Computed values

Q: What does DD-r2SCANH with spin-orbit coupling give for Hg2Zn2Se3S in Pc?
A: The smallest vertical gap relative to the band gap E_g, both from DD-r2SCANH is 0.00 eV.

Task: estimate the DD-r2SCANH with spin-orbit coupling result for trigonal MgCd3Sb8Si2Br16 in No. 156.
Answer: smallest vertical gap relative to the band gap E_g, both from DD-r2SCANH 0.00 eV

Q: What does DD-r2SCANH with spin-orbit coupling give for monoclinic CdZn3Ga4Sb4Te4 in No. 6?
A: The smallest vertical gap relative to the band gap E_g, both from DD-r2SCANH is 0.00 eV.

Q: What does DD-r2SCANH with spin-orbit coupling give for tetragonal K2NaY2(AsO4)3 in No. 142?
A: The smallest vertical gap relative to the band gap E_g, both from DD-r2SCANH is 0.00 eV.

Task: estimate the DD-r2SCANH with spin-orbit coupling result for monoclinic YCu2ScS4 in No. 6.
Answer: smallest vertical gap relative to the band gap E_g, both from DD-r2SCANH 0.32 eV

Q: What does DD-r2SCANH with spin-orbit coupling give for Zn2P2O7 in C2/c?
A: The smallest vertical gap relative to the band gap E_g, both from DD-r2SCANH is 0.00 eV.

Q: What does DD-r2SCANH with spin-orbit coupling give for monoclinic SiAs2O7 in No. 4?
A: The smallest vertical gap relative to the band gap E_g, both from DD-r2SCANH is 0.00 eV.

Q: What does DD-r2SCANH give for Li2O in Fm-3m?
A: The smallest vertical gap relative to the band gap E_g, both from DD-r2SCANH is 0.53 eV.

Q: What does DD-r2SCANH with spin-orbit coupling give for cubic Ba2GaTaO6 in No. 225?
A: The smallest vertical gap relative to the band gap E_g, both from DD-r2SCANH is 0.00 eV.

Q: What does DD-r2SCANH with spin-orbit coupling give for orthorhombic LiGaSn2O6 in No. 34?
A: The smallest vertical gap relative to the band gap E_g, both from DD-r2SCANH is 0.00 eV.

Task: estimate the DD-r2SCANH with spin-orbit coupling result for cubic ZnTe.
Answer: smallest vertical gap relative to the band gap E_g, both from DD-r2SCANH 0.00 eV

Task: estimate the DD-r2SCANH with spin-orbit coupling result for downeyite (SeO2).
Answer: smallest vertical gap relative to the band gap E_g, both from DD-r2SCANH 0.25 eV

Task: estimate the DD-r2SCANH with spin-orbit coupling result for monoclinic CaYAlTiO6 in No. 7.
Answer: smallest vertical gap relative to the band gap E_g, both from DD-r2SCANH 0.00 eV

Task: estimate the DD-r2SCANH with spin-orbit coupling result for ZnBeAlPN4 in Pna21.
Answer: smallest vertical gap relative to the band gap E_g, both from DD-r2SCANH 0.00 eV

Task: estimate the DD-r2SCANH with spin-orbit coupling result for monoclinic Cd3Zn7Al4Se15 in No. 8.
Answer: smallest vertical gap relative to the band gap E_g, both from DD-r2SCANH 0.03 eV

Q: What does DD-r2SCANH give for monoclinic Na3ScF6?
A: The smallest vertical gap relative to the band gap E_g, both from DD-r2SCANH is 0.00 eV.

Task: estimate the DD-r2SCANH with spin-orbit coupling result for triclinic As6S5 in No. 1.
Answer: smallest vertical gap relative to the band gap E_g, both from DD-r2SCANH 0.38 eV

Task: estimate the DD-r2SCANH result for orthorhombic RaSmCdPSe2 in No. 62 (remark: 4f levels left out).
Answer: smallest vertical gap relative to the band gap E_g, both from DD-r2SCANH 0.00 eV

Q: What does DD-r2SCANH with spin-orbit coupling give for triclinic Cu2Zn2Ge3I12 in No. 2?
A: The smallest vertical gap relative to the band gap E_g, both from DD-r2SCANH is 0.00 eV.

Q: What does DD-r2SCANH with spin-orbit coupling give for tetragonal Th2N2Te in No. 139?
A: The smallest vertical gap relative to the band gap E_g, both from DD-r2SCANH is 0.06 eV.

Q: What does DD-r2SCANH with spin-orbit coupling give for monoclinic SiAsSe in No. 5?
A: The smallest vertical gap relative to the band gap E_g, both from DD-r2SCANH is 0.10 eV.

Q: What does DD-r2SCANH with spin-orbit coupling give for orthorhombic BaYAgSe3 in No. 63?
A: The smallest vertical gap relative to the band gap E_g, both from DD-r2SCANH is 0.31 eV.

Q: What does DD-r2SCANH with spin-orbit coupling give for orthorhombic NbVO5 in No. 62?
A: The smallest vertical gap relative to the band gap E_g, both from DD-r2SCANH is 0.03 eV.

Q: What does DD-r2SCANH with spin-orbit coupling give for SbAsSeS2 in P21/c?
A: The smallest vertical gap relative to the band gap E_g, both from DD-r2SCANH is 0.15 eV.

Q: What does DD-r2SCANH with spin-orbit coupling give for orthorhombic Cs2TeO4 in No. 62?
A: The smallest vertical gap relative to the band gap E_g, both from DD-r2SCANH is 0.00 eV.

Task: estimate the DD-r2SCANH with spin-orbit coupling result for monoclinic Cs2ZrSnTe4 in No. 13.
Answer: smallest vertical gap relative to the band gap E_g, both from DD-r2SCANH 0.04 eV

Q: What does DD-r2SCANH with spin-orbit coupling give for rhombohedral MgSc2Te4 in No. 166?
A: The smallest vertical gap relative to the band gap E_g, both from DD-r2SCANH is 0.62 eV.

Q: What does DD-r2SCANH with spin-orbit coupling give for Mg4Se3S in P-43m?
A: The smallest vertical gap relative to the band gap E_g, both from DD-r2SCANH is 0.00 eV.

Q: What does DD-r2SCANH with spin-orbit coupling give for orthorhombic BaAg2TiS4 in No. 23?
A: The smallest vertical gap relative to the band gap E_g, both from DD-r2SCANH is 0.00 eV.

Task: estimate the DD-r2SCANH with spin-orbit coupling result for tetragonal Cu2CdO4 in No. 88.
Answer: smallest vertical gap relative to the band gap E_g, both from DD-r2SCANH 0.00 eV

Task: estimate the DD-r2SCANH with spin-orbit coupling result for tetragonal ZnMoO4 in No. 82.
Answer: smallest vertical gap relative to the band gap E_g, both from DD-r2SCANH 0.00 eV

Task: estimate the DD-r2SCANH with spin-orbit coupling result for WMoO6 in Pmn21.
Answer: smallest vertical gap relative to the band gap E_g, both from DD-r2SCANH 0.94 eV